Computed values

Y6ScAlN8 [C2/m] ((001) biaxial strain, ε = -1%) was studied in PBEsol, where its ΔE vs. the undeformed cell equals 3.321 meV/atom and its direction-averaged in-plane stress σ_ip (positive for tension) equals -4.004 GPa.

Within PBEsol, Sr2HfTiO6 [Pmm2] ((100) biaxial strain, ε = +3%) is found to have a ΔE vs. the undeformed cell of 18.74 meV/atom and a direction-averaged in-plane stress σ_ip (positive for tension) of 7.233 GPa.

Within GFN1-xTB (tight binding), karrooite (MgTi2O5) ((001)-plane biaxial strain: +3%, cell clamped out of plane) is found to have a ΔE vs. the undeformed cell of 16.30 meV/atom and a direction-averaged in-plane stress σ_ip (positive for tension) of 8.114 GPa.

Within MS2, WZ GaAs (+1.2% [0001] uniaxial strain) is found to have a ΔE vs. the undeformed cell of 1.495 meV/atom and a uniaxial stress (tension positive) of 1.752 GPa.

A 2D form of WMo2ReS8 (under an in-plane biaxial strain of -1.2%) was studied in PET-OMAD-S (machine-learned potential), where its ΔE vs. the undeformed cell equals 3.880 meV/atom and its average in-plane stress (tensile positive) equals -1.901 N/m.

GaAlN2 [P3m1] ((0001)-plane biaxial strain: +3.6%, cell clamped out of plane) was studied in PBE, where its ΔE vs. the undeformed cell equals 38.51 meV/atom and its direction-averaged in-plane stress σ_ip (positive for tension) equals 14.42 GPa.

Within LDA, a 2D form of Pb2SSe (ΔL/L_0 = +2% along the in-plane direction orthogonal to a shortest lattice vector, other dimensions clamped) (remark: doubtful: it includes the strain energy of another functional's geometry) is found to have a ΔE vs. the undeformed cell of 14.24 meV/atom.

Ni2Cu3 [R-3m] (+3% [0001] uniaxial strain) was studied in MACE-MPA-0 (machine-learned potential), where its ΔE vs. the undeformed cell equals 7.780 meV/atom and its uniaxial stress (tension positive) equals 7.162 GPa.

Within MACE-MPA-0 (machine-learned potential), CoCu3Al3 [R3m] (+2.4% biaxial strain in the (0001) plane, other dimensions held) is found to have a ΔE vs. the undeformed cell of 10.55 meV/atom and a direction-averaged in-plane stress σ_ip (positive for tension) of 5.067 GPa.

Within PBE, a 2D form of BN (uniaxial ε = +1.2% along the shortest lattice translation) is found to have a ΔE vs. the undeformed cell of 3.260 meV/atom and an in-plane uniaxial stress (+ tensile, − compressive) of 3.208 N/m.

Within PET-OMat-S (machine-learned potential), Ti2CN [P4/mmm] (+2% [100] uniaxial strain) is found to have a ΔE vs. the undeformed cell of 4.969 meV/atom and a uniaxial stress (tension positive) of 8.052 GPa.

SnSi3Ge4 [Pmm2] ((001)-plane biaxial strain: -4.5%, cell clamped out of plane) was studied in PBEsol, where its ΔE vs. the undeformed cell equals 54.61 meV/atom and its direction-averaged in-plane stress σ_ip (positive for tension) equals -9.027 GPa.

Ba4Ti3O10 [Cmce] (-2.4% [010] uniaxial strain) was studied in PBEsol, where its ΔE vs. the undeformed cell equals 5.981 meV/atom and its uniaxial stress (tension positive) equals -5.920 GPa.

Within CHGNet 0.3.0 (machine-learned potential), WSiC2 [P63mc] (-1.5% [11-20] uniaxial strain) is found to have a ΔE vs. the undeformed cell of 1.266 meV/atom and a uniaxial stress (tension positive) of -2.151 GPa.

Within PBE, Rb6GaAlO6 [Cm] ((001) biaxial strain, ε = -1.2%) is found to have a ΔE vs. the undeformed cell of 0.919 meV/atom and a direction-averaged in-plane stress σ_ip (positive for tension) of -0.520 GPa.

V4Zn5 [I4/mmm] ((001) biaxial strain, ε = -1.6%) was studied in MACE-MPA-0 (machine-learned potential), where its ΔE vs. the undeformed cell equals 2.193 meV/atom and its direction-averaged in-plane stress σ_ip (positive for tension) equals -1.547 GPa.

Within PBEsol, a 2D form of WS2 (ΔL/L_0 = +1.5% along the in-plane direction orthogonal to a shortest lattice vector, other dimensions clamped) is found to have a ΔE vs. the undeformed cell of 3.276 meV/atom and an in-plane uniaxial stress (+ tensile, − compressive) of 2.259 N/m.

zinc-blende GaN [F-43m] (+3% uniaxial strain along [111]) was studied in r²SCAN+D3(BJ), where its ΔE vs. the undeformed cell equals 12.02 meV/atom and its uniaxial stress (tension positive) equals 11.26 GPa.

Within PBEsol, Cd4Te3Se [P-43m] (under +5.4% shear between [001] and [110]) is found to have a ΔE vs. the undeformed cell of 5.962 meV/atom and a τ of 1.078 GPa.

3C-AlN ((111)-plane biaxial strain: +2%, cell clamped out of plane) was studied in PET-OMAD-S (machine-learned potential), where its ΔE vs. the undeformed cell equals 12.61 meV/atom and its direction-averaged in-plane stress σ_ip (positive for tension) equals 9.175 GPa.

NaLiNb2O6 [R3] (-2.4% [0001] uniaxial strain) was studied in MACE-MPA-0 (machine-learned potential), where its ΔE vs. the undeformed cell equals 3.253 meV/atom and its uniaxial stress (tension positive) equals -3.618 GPa.

Within r2SCAN, a 2D form of AlCl3 (under an in-plane biaxial strain of +2%) is found to have a ΔE vs. the undeformed cell of 4.760 meV/atom and an average in-plane stress (tensile positive) of 1.120 N/m.

Cu2ZnSnSe4 [I-42m] (-1.6% biaxial strain in the (110) plane) was studied in MACE-MPA-0 (machine-learned potential), where its ΔE vs. the undeformed cell equals 3.696 meV/atom and its direction-averaged in-plane stress σ_ip (positive for tension) equals -1.556 GPa.

LaAl3C3 [P63/mmc] ((0001) biaxial strain, ε = +1.2%) was studied in SevenNet-0 (machine-learned potential), where its ΔE vs. the undeformed cell equals 3.268 meV/atom and its direction-averaged in-plane stress σ_ip (positive for tension) equals 3.197 GPa.

Within LDA, GeSiO4 [C2] ((001) biaxial strain, ε = -2%) is found to have a ΔE vs. the undeformed cell of 2.692 meV/atom and a direction-averaged in-plane stress σ_ip (positive for tension) of -1.579 GPa.

Within LAK, cubic perovskite CsPbBr3 ((001) biaxial strain, ε = +1.5%) (remark: doubtful) is found to have a ΔE vs. the undeformed cell of 3.015 meV/atom.

Ru4RhCo3 [Pmm2] ((001) biaxial strain, ε = +1%) was studied in SevenNet-l3i5 (machine-learned potential), where its ΔE vs. the undeformed cell equals 2.465 meV/atom and its direction-averaged in-plane stress σ_ip (positive for tension) equals 3.050 GPa.

PbTiO3 [Amm2] ((001)-plane biaxial strain: +2%, cell clamped out of plane) was studied in PBE, where its ΔE vs. the undeformed cell equals 9.629 meV/atom and its direction-averaged in-plane stress σ_ip (positive for tension) equals 5.631 GPa.

Within PET-MAD-S 1.6+D3(BJ) (machine-learned potential), Sb2SSeI2 [Pmn21] ((001) biaxial strain, ε = -1%) is found to have a ΔE vs. the undeformed cell of 0.777 meV/atom and a direction-averaged in-plane stress σ_ip (positive for tension) of -0.408 GPa.

Within revPBE, a 2D form of GeBi2Te4 (under an in-plane biaxial strain of +6%) is found to have a ΔE vs. the undeformed cell of 43.37 meV/atom and an average in-plane stress (tensile positive) of 4.321 N/m.

brookite TiO2 ((010) biaxial strain, ε = +0.8%) was studied in PET-MAD-S 1.6 (machine-learned potential), where its ΔE vs. the undeformed cell equals 1.094 meV/atom and its direction-averaged in-plane stress σ_ip (positive for tension) equals 2.041 GPa.

Sn5Ge7 [P3] (+2.4% shear strain between [0001] and [11-20]) was studied in GFN1-xTB (tight binding), where its ΔE vs. the undeformed cell equals 1.040 meV/atom and its τ equals 0.498 GPa.